LiNbO3-type zinc metastannate; r2SCAN; average LO phonon energy 63 meV; electronic dielectric constant used for the polaron calculation 4.33; total (electronic + ionic) dielectric constant used for polaron modeling 15.7
NaAsS2 (P21/c); r2SCAN+rVV10; average LO phonon energy 34 meV; total (electronic + ionic) dielectric constant used for polaron modeling 8.9